First-principles data

KSr2Ca2Pt4Zn2P6 (P-3m1) by r²SCAN, from the Fermi surface -> ⟨ħω_p⟩ 4.61 eV
tetragonal Ba$_2$KNb$_4$O$_{12}$ (No. 139) by r²SCAN, from the Fermi surface -> ⟨ħω_p⟩ 2.78 eV
D019 GaTi$_3$ by r²SCAN, from the Fermi surface -> ⟨ħω_p⟩ 2.43 eV
MgAu2Ga (P63/mmc) by r²SCAN, from the Fermi surface -> ⟨ħω_p⟩ 6.44 eV
rhombohedral S$_3$Zr$_2$ (No. 148) by r²SCAN+rVV10, from the Fermi surface -> ⟨ħω_p⟩ 3.00 eV
cubic Ba$_2$BiO$_6$Zn (No. 225) by r²SCAN, from the Fermi surface -> ⟨ħω_p⟩ 2.33 eV
trigonal AsO$_6$PbSi (No. 149) by r²SCAN+rVV10, from the Fermi surface -> ⟨ħω_p⟩ 3.00 eV
trigonal GeSb$_2$ (No. 164) by r²SCAN+rVV10, from the Fermi surface -> ⟨ħω_p⟩ 10.82 eV
cubic Cu$_3$In (No. 221) by r²SCAN+rVV10, from the Fermi surface -> ⟨ħω_p⟩ 9.17 eV
cubic Ge$_2$Ni (No. 225) by r²SCAN, from the Fermi surface -> ⟨ħω_p⟩ 6.59 eV
Tm5AsS5 (C2/m) by r²SCAN, from the Fermi surface -> ⟨ħω_p⟩ 4.05 eV
SbTe3 (Im-3m) by r²SCAN+rVV10, from the Fermi surface -> ⟨ħω_p⟩ 9.39 eV
tetragonal Au$_8$Ca$_3$La$_3$LiMg$_6$Te$_6$ (No. 129) by r²SCAN, from the Fermi surface -> ⟨ħω_p⟩ 3.98 eV
cubic BaNbO$_3$ by r²SCAN, from the Fermi surface -> ⟨ħω_p⟩ 4.69 eV
cubic Al$_{12}$Cu$_{12}$Li$_5$ (No. 217) by r²SCAN, from the Fermi surface -> ⟨ħω_p⟩ 3.42 eV
cubic Ba$_2$NbO$_6$Ta (No. 225) by r²SCAN+rVV10, from the Fermi surface -> ⟨ħω_p⟩ 4.76 eV
rutile TaO2 (P42/mnm) by r²SCAN+rVV10, from the Fermi surface -> ⟨ħω_p⟩ 5.06 eV
monoclinic CsNi$_2$P$_2$ (No. 12) by r²SCAN, from the Fermi surface -> ⟨ħω_p⟩ 3.21 eV
cubic GaGeO$_6$Sr$_2$ (No. 225) by r²SCAN+rVV10, from the Fermi surface -> ⟨ħω_p⟩ 2.16 eV
ThRu3Si2 (P63/mcm) by r²SCAN, from the Fermi surface -> ⟨ħω_p⟩ 4.35 eV
orthorhombic AuGe (No. 65) by r²SCAN, from the Fermi surface -> ⟨ħω_p⟩ 3.34 eV
Tm11S14 (C2/m) by r²SCAN, from the Fermi surface -> ⟨ħω_p⟩ 2.78 eV
hexagonal Pt$_3$Ti$_5$ (No. 193) by r²SCAN, from the Fermi surface -> ⟨ħω_p⟩ 1.84 eV
cubic Ni$_2$Y (No. 227) by r²SCAN, from the Fermi surface -> ⟨ħω_p⟩ 2.97 eV
SrNi4P12 (Im-3) by r²SCAN, from the Fermi surface -> ⟨ħω_p⟩ 2.38 eV
rhombohedral C$_4$Hf$_3$Ta (No. 166) by r²SCAN, from the Fermi surface -> ⟨ħω_p⟩ 4.90 eV
Al2CN (Pm) by r²SCAN, from the Fermi surface -> ⟨ħω_p⟩ 3.55 eV
rhombohedral Cl$_3$O$_3$Sb$_2$ (No. 155) by r²SCAN+rVV10, from the Fermi surface -> ⟨ħω_p⟩ 1.78 eV
tetragonal BiNd$_2$O$_2$ (No. 139) by PBEsol, from the Fermi surface -> ⟨ħω_p⟩ 4.29 eV
orthorhombic TaW (No. 74) by r²SCAN, from the Fermi surface -> ⟨ħω_p⟩ 6.53 eV
tetragonal CLu$_5$N$_4$ (No. 139) by r²SCAN, from the Fermi surface -> ⟨ħω_p⟩ 3.22 eV
Rh2H (R-3m) by r²SCAN, from the Fermi surface -> ⟨ħω_p⟩ 7.70 eV